Simulation summary

At the harmonic transition-state theory on rev-vdW-DF2 level, the reaction IrCp(CO)2* → IrCp(CO)* + CO* on Ir(111) precovered with 5.6 NH per nm² (1.61 nm² cell) (remark: this method missed its lab check on clean surfaces' barriers; the layer has a lower arrangement that the search missed; counts from the reactant's rearranged layer; the top may be too high, as its layer is in a higher form than the reactant's; the search may have missed a lower arrangement of the layer; may be too fast, as any rise to the separated fragments isn't counted) shows a log10 of the reaction probability per collision from the gas (300 °C, if the layer doesn't block it) of 0.0.
According to harmonic transition-state theory on rev-vdW-DF2, the reaction MoCp(CO)2(NO)* → Mo(cyclo[CCHCHCHCH])(CO)2(NO)* + H* on Mo(110) precovered with 4.6 NH per nm² (1.75 nm² cell) (remark: this method missed its lab check on clean surfaces' barriers; the barrier may be far too high, as the path may not begin at the reactant's lowest pose; may be too fast, as any rise to the separated fragments isn't counted) has a log10 of the reaction probability per collision from the gas (300 °C, if the layer doesn't block it) of 0.0.
At the harmonic transition-state theory on r²SCAN+rVV10//rev-vdW-DF2 level, the reaction AlH3(N(CH3)3)* → AlH3* + N(CH3)3* on Rh(111) precovered with 9.9 F per nm² (1.01 nm² cell) (remark: the same calculation in rev-vdW-DF2 missed its lab check on clean surfaces' barriers; the energy of spin polarization is rev-vdW-DF2's; any barrier to entering the layer is left out; the slab's lower magnetic state isn't used; may be too fast, as any rise to the separated fragments isn't counted) shows a log10 of the reaction probability per collision from the gas (300 °C, if the layer doesn't block it) of 0.0.
According to harmonic transition-state theory on RPBE//rev-vdW-DF2, the reaction RuOF4* → RuOF3* + F* on Ru(0001) precovered with 11.8 Si per nm² (1.02 nm² cell) (remark: the layer has a lower arrangement that the search missed; the surface itself rearranges; may be too fast, as any rise to the separated fragments isn't counted; further bonds break past the saddle) has a log10 of the reaction probability per collision from the gas (300 °C) of 0.0.